Calculated properties

monoclinic Ba4Tl3InBi4 [Cm]; r2SCAN meta-GGA; lowest zone-centre optic mode frequency (negative when imaginary) 33.56 cm^-1
monoclinic Mg6Ga3Si2Ge [C2]; r2SCAN+SOC; theoretical bandgap 0.00 eV
tetragonal Ta2Si [I4/mcm], under biaxial strain of +1.2% in the (110) plane; WC; electronic DOS in a window of about ±0.2 eV centered on the Fermi energy 0.564 states/eV per atom
tetragonal La5YIn2N2 [I4/mmm]; r2SCAN+SOC; mean atomic volume 26.4 Å^3/atom
tetragonal RhAgCu4 [P4/mmm]; r2SCAN meta-GGA; mean atomic volume 12.9 Å^3/atom
Mg2Sb2SeS3I2 [Cm]; DFT-LDA; ΔE_f -0.92 eV atom⁻¹
Hf2TiS4Se2 [Cm]; HSE06+D3(BJ) (remark: without LO-TO splitting); ω_max(Γ) 346 cm^-1
tetragonal K2SrSnS4 [I-42m]; DFT (PBEsol); lowest zone-centre optic mode frequency (negative when imaginary) 67.65 cm^-1; average high-frequency dielectric constant 4.792; isotropically averaged refractive index n(λ → ∞) 2.189; optical anisotropy Δn (n_e − n_o) 0.080
cubic TaZn3 [Pm-3m]; r2SCAN+rVV10; mean atomic volume 14.6 Å^3/atom
orthorhombic ordered Hf0.25Zr0.75 [Pmm2]; rVV10 (remark: doubtful: it includes the strain energy of another functional's geometry); ΔE_f 0.02 eV atom⁻¹
tetragonal WGeSi [I4mm]; BEEF-vdW; ΔE_f -0.06 eV atom⁻¹
La3CoSn [Pm-3m], +0.8% biaxial strain in the (111) plane; r2SCAN meta-GGA; electronic DOS in a window of about ±0.2 eV centered on the Fermi energy 0.676 states/eV per atom; strain energy per atom 1.283 meV per atom; mean in-plane stress σ_∥ (positive = tensile) 0.861 GPa
Cd2HgZn3S6 [P3m1], +1% biaxial strain in the (10-10) plane; r2SCAN meta-GGA; c 19.95 Å; mass per unit volume 4.969 g/cm3; average nearest-neighbour interatomic distance 2.405 Å; shortest Zn–X distance (X in the first shell) 2.327 Å; maximum distance from Zn to its first-shell neighbors 2.409 Å; lattice strain perpendicular to the (10-10) planes -1.013 %
trigonal Sr3Bi2 [P-3m1]; AM05; theoretical smallest direct gap 0.210 eV
hexagonal Ta3Co2In3 [P-62m]; PBEsol+DMFT; largest long-lived d-shell local moment in the paramagnetic state 0.500 μB; largest instantaneous d-shell moment m_inst 1.496 μB; effective mass enhancement 1.599
orthorhombic Ti2CN [Pmmn]; HSE06 hybrid DFT (remark: doubtful: it includes the strain energy of another functional's geometry); ΔE_f -1.48 eV atom⁻¹